With GGA-PBE, we obtain for cesium chloride (CsCl) (space group Pm-3m) a low-frequency dielectric constant of 10.1. As measured, it has a static permittivity of 6.98 (CsCl structure, 300 K). Calculations on scandium aluminum nitride (ScAlN2) (space group R3m) with GGA-PBE yield a low-frequency dielectric constant of 11.4. With GGA-PBE, we obtain for tetragonal BaO2 (space group I4/mmm) a low-frequency dielectric constant of 18.4. In experiments on it, the static permittivity is 10.7 (298 K, at 2 MHz). With GGA-PBE, we obtain for LiNaClBr (space group R3m) a low-frequency dielectric constant of 13.1. With DFT-LDA, we obtain for TiAsCl (space group P3m1) (remark: doubtful) a low-frequency dielectric constant of 44.3. With GGA-PBEsol, we obtain for indium gallium aluminum phosphide (InGaAlP3) (space group P3m1) (remark: doubtful) a low-frequency dielectric constant of 12.4. With PBE+D3(BJ), we obtain for HfNBr (space group Pmmn) (at 8 GPa) a low-frequency dielectric constant of 15.0. Calculations on anatase TiO2 (space group I41/amd) with GGA-PBE yield a low-frequency dielectric constant of 59.4. Experimentally, it has a static permittivity of 30 (anatase).